First-principles data

trigonal AsGeMo (space group P3212); DFT-LDA; density of states within about 0.2 eV of the Fermi level 0.692 states/eV per atom
tetragonal Cs2Se4TlV (space group I-42m), pressure: 2 GPa; DFT (r2SCAN); lowest optical phonon at the zone centre (negative if imaginary) 33.17 cm⁻¹; mean electronic relative permittivity 5.770; long-wavelength refractive index (mean over directions) 2.402
trigonal AgS2Sc (space group P3m1); hybrid DFT (HSE06); calculated band gap 2.6 eV
orthorhombic AuCs2P (space group Cmcm); hybrid DFT (HSE06); calculated band gap 1.4 eV
orthorhombic Cu2Mg2O5Zn (space group Imm2); DFT (PBEsol); formation energy -1.5 eV/atom
tetragonal HgMgTe2 (space group P-4m2), (001) biaxial strain, ε = +0.5%; B3LYP+SOC; volume 36 Å³/atom
orthorhombic IrMoPtW (space group Pmmm); DFT (PBEsol); bulk modulus 336 GPa
Rh8CuAu (space group P4/m); DFT (PBEsol); longitudinal speed of sound in a polycrystal 5.776 km/s; transverse speed of sound in a polycrystal 3.148 km/s; elastic Debye temperature 437.2 K
orthorhombic CdMg2O3 (space group Immm); mBJ; calculated band gap 3.5 eV
rhombohedral Cd3Te4Zn (space group R3m); DFT (PBEsol); bulk modulus 43 GPa
cubic AlBa2NbO6 (space group Fm-3m); DFT (r2SCAN) (remark: without LO-TO splitting); highest zone-center phonon 761 cm-1
tetragonal Cr2Sn (space group I4/mmm); optB86b-vdW; calculated band gap 0.0 eV